Simulation summary

Re3OsN (space group P63mc) by r²SCAN -> E_f -0.09 eV atom⁻¹
K2NaTlAs2 (space group Ibam) by PBE -> E_f -0.38 eV atom⁻¹